When polar orthorhombic (Pca21) HfO2 with La on 6.25% of the cation sites and V on 6.25% of the cation sites (stress-free, one quasi-random Hf28La2V2O64 cell, single domain, axis 1 the long one and 3 along the polarization as counted from fluorite) is calculated with HSE (remark: not checked against measurements; uncertain, as one strain is very soft; functionals disagree widely), the d33 is 0.1 pm/V.
We ran GGA-PBEsol on polar orthorhombic (Pca21) HfO2 with Mg on 3.12% of the cation sites, compensating vacancies on 1.56% of the O sites and uncompensated vacancies on 1.56% of the O sites (stress-free, one quasi-random Hf31MgO62 cell, single domain, axis 1 the long one and 3 along the polarization as counted from fluorite) (remark: not checked against measurements) and found that its d33 is -2.2 pm/V, its d31 is -2.1 pm/V, its d32 is -1.9 pm/V, its d15 is -2.4 pm/V, its d24 is 8.3 pm/V and its d33,f of a substrate-clamped film along the c axis is -3.44 pm/V.
We ran r2SCAN+rVV10 on Pca2₁ Hf₀.₅Zr₀.₅O₂ with 6.25% La on cation sites and 3.12% H on anion sites (cell and ions relaxed to zero stress, single Hf₁₅Zr₁₅La₂O₆₂H₂ SQS cell, single-domain state, 1 along the long axis, 3 along P measured from the fluorite phase) (remark: not checked against measurements) and found that its d33 is -2.8 pm/V, its d31 is -2.7 pm/V, its d32 is -2.4 pm/V, its d15 is -2.9 pm/V, its d24 is 6.6 pm/V and its d33,f of a substrate-clamped film along the c axis is -4.41 pm/V.
When Pca2₁ ZrO₂ with 3.12% V on cation sites and 1.56% N on anion sites (cell and ions relaxed to zero stress, single Zr₃₁VO₆₃N SQS cell, single-domain state, 1 along the long axis, 3 along P measured from the fluorite phase) is calculated with LDA (remark: not checked against measurements; functionals disagree widely), the d33 is -4.7 pm/V and the d33,f of a substrate-clamped film along the c axis is -7.50 pm/V.